Computed values

rev-vdW-DF2 run on the reaction Ru(CH2CHCHCH2)(CO)3* → Ru(CO)3* + CH2CHCHCH2* on Ru(0001) precovered with 10.1 H per nm², 1.59 nm² cell (remark: this method missed its lab check on clean surfaces' barriers; a ligand is bound by another atom than usual; the barrier may be too high, as the path starts above the reactants' lowest state; the search may have missed a lower arrangement of the layer; no saddle was found on the path) finished: barrier along the proposed path, relative to the adsorbed reactant = 0.86 eV
r2SCAN+rVV10//rev-vdW-DF2 run on SiHI2–H bond-breaking step SiH2I2* → SiHI2* + H* on Si-terminated TaSi2(10-12) with 3.9 N(CH3)2 nm⁻² preadsorbed, surface cell area 1.53 nm² (remark: the same calculation in rev-vdW-DF2 missed its lab check on clean surfaces' barriers; an adsorbed state may be short-lived; it may split as it lands; the layer rearranges into a higher form than its reference, and a lower one may exist; the barrier may be far too high, as the top wasn't joined to the reactant; no saddle, as the path falls straight to the products) finished: barrier along the proposed path, relative to the adsorbed reactant = 0.58 eV
optB88-vdW//rev-vdW-DF2 run on reaction Hf(HN(CH3)2)(N(CH3)2)2N* → Hf(N(CH3)2)2N* + HN(CH3)2* on Hf/N-terminated HfN(100) (remark: the same calculation in rev-vdW-DF2 missed its lab check; no saddle, and the path may rise further) finished: barrier along the proposed path, relative to the adsorbed reactant = 1.02 eV
RPBE//rev-vdW-DF2 run on reaction AlH3(N(CH3)3)* → AlH2(N(CH3)3)* + H* on Al-terminated RuAl(100) precovered with 13.0 F per nm², surface cell area 1.07 nm² (remark: the layer rearranges into a higher form than its reference, and a lower one may exist; an adsorbed state may be short-lived; the surface itself rearranges; no saddle, as the path falls straight to the products; the top lies below the separated reactants or products) finished: barrier along the proposed path, relative to the adsorbed reactant = -0.16 eV